Simulation summary

the third transition state in the aqueous cleavage of the Ga-N bond of Ga(OH)2(H2O)-NHGa(OH)2(H2O) (a cluster model of GaN) by HF2⁻, 3 further explicit waters, etchant at 1 mol/L, a path on which the metal first binds the new group; at this point: Ga-N breaks / ωB97M-V/SMD//B3LYP-D4 / Wiberg bond index (WBI) for the Ga-N bond to the departing group 0.11 / IAO charge on the central Ga atom 1.43 e / IAO charge on the leaving N -0.99 e
α-cristobalite SiO2(101) with 4.9 single silanols per nm², adsorbed product of the step O-Hf(MeCp)2(OMe)* + H2S → O-Hf(MeCp)2(SH)* + MeOH (earlier: Hf(MeCp)2Me(OMe) binds at O-H and loses Me as CH4), coverage 0.61 per nm² / r2SCAN on r2SCAN+rVV10 geometries (remark: the product may have lower forms) / adsorption-induced vacuum level shift ΔE_vac (relative to the surface without adsorbate) -0.73 eV
bare W(110), bis(ethylbenzene)molybdenum adsorbed on a full inhibitor layer of (dimethylamino)trimethylsilane (bound by SiMe3(NMe2) → SiC5H14N* + ½ H2; 2.0 per nm²), 1.48 nm² cell, gas at 10 Pa / transition-state theory on rev-vdW-DF2//r2SCAN+rVV10 (remark: not checked against measurements; a structure isn't fully relaxed; with estimated vibrations) / base-10 logarithm of the equilibrium fractional coverage of the intact adsorbate at 250 °C, without reactions -8.9
surface reaction MoN(CO)_ads → Mo(CO)_ads + N_ads on single-crystal Mo(110) / rev-vdW-DF2 / d_TS(Mo-N), breaking bond 3.02 angstrom / modulus of the imaginary harmonic frequency of the transition structure on a rigid slab 138 cm^-1 / net Bader charge of the adsorbate at the transition state -2.05 e / ZPE difference between transition state and initial state -0.05 eV
low-density amorphous InGaZnO4 (5.24 g/cm³), In atom (neighbours O at 2.10, 2.12, 2.14, 2.20 and 2.23 Å; nearest metal Zn at 3.01 Å; 3.61 Å from the defect) at an O vacancy holding one H (charge 0; as H on metal; the missing O was bonded to 1 In, 1 Ga and 1 Zn; nearest metals Ga at 1.7 Å, Zn at 1.9 Å, Zn at 2.9 Å, In at 3.1 Å and In at 3.6 Å) / LAK on r2SCAN geometries (remark: not checked against measurements; a learned potential made the glass; it may ionize in a larger cell; the isotropic part lacks core polarization) / A_iso(¹¹⁵In) 184 MHz / principal value of A(¹¹⁵In) with the smallest magnitude 183 MHz / intermediate-magnitude principal value of the ¹¹⁵In hyperfine tensor 183 MHz / A_max(¹¹⁵In) (hyperfine principal value of largest magnitude) 186 MHz
4H-SiC (space group P63mc), Sr_Si center, Wyckoff 2a site, 4-fold coordinated by C, mean neighbour distance 1.88 Å / DFT (r2SCAN) / strontium Bader net charge at a total defect charge of +2 1.40 e / strontium Bader net charge at a total defect charge of +1 1.38 e / strontium Bader net charge at a total defect charge of 0 1.35 e / strontium Bader net charge at a total defect charge of -1 1.32 e / strontium Bader net charge at a total defect charge of -2 1.30 e
magnesium nickel germanide (MgNi6Ge6) (space group P6/mmm) / DFT (r2SCAN) / a 5.041 angstrom / lattice parameter c 7.792 angstrom
gas-phase reaction WCl6 → WCl5 + Cl / a collision-limit estimate on PBE0-D3(BJ) (remark: not checked against measurements; spin-orbit coupling is treated only roughly) / maximum possible log10 k∞ at 200 °C, k∞ in s⁻¹ -5.5 / maximum possible log10 k∞ at 300 °C, k∞ in s⁻¹ -1.5 / maximum possible log10 k∞ at 400 °C, k∞ in s⁻¹ 1.4
am-Al2O3 with a surface OH concentration of 7.2 per nm², surface Al atom (bonded to 5 O, and to Cl of the adsorbate; 2.0 Å below the adsorbate-free surface's top heavy atom) beside the adsorbed product of the step O-H* + HfCl4 → O-HfCl3* + HCl, surface coverage 0.90 nm⁻² / r2SCAN on r2SCAN+rVV10 geometries (remark: one small patch, and a learned potential made the glass; the surface is metastable, as it has a lower form; the product may have lower forms) / Bader atomic charge q(Al) in the electronic ground state 2.50 e / Bader charge on Al in the core-hole state, including the charge of the hole 2.89 e
ordinary bond between two As atoms in the near-interface region of Al2O3 on (001)-oriented, As-terminated In0.5Ga0.5As, 1.2 Å into the In0.5Ga0.5As from interface 1, the upper As-terminated (001) face of In0.5Ga0.5As against Al2O3, total charge 0, reaction: among the atoms of As-As + H2, a step that breaks As-As and H-H and forms As-H and As-H / RPBE (remark: one path at one site in one model; not checked against measurements) / ΔE = E_final − E_initial 0.41 eV
gaseous W(CO)4(NCMe), name: (acetonitrile)tetracarbonyltungsten / ωB97M-V//ωB97X-D3(BJ) (remark: not checked against measurements) / EA_vert 0.98 eV / electron affinity (adiabatic) 1.13 eV / vertical detachment energy of the anion 1.38 eV
S at the Σ13 (431)[-111] symmetric tilt grain boundary in fcc Cu, substituting for Cu, 3.07 solute atoms per nm² / r2SCAN + Landauer transport (remark: this method missed its lab check on pure metals' clean boundaries; may not be converged) / solute contribution to the specific grain boundary resistance 0.432 fΩ m² / AR 0.573 fΩ m² / electron reflection coefficient R (mean) 39.8 % / Landauer–Büttiker conductance per unit area 0.6948 ×10¹⁵ S/m²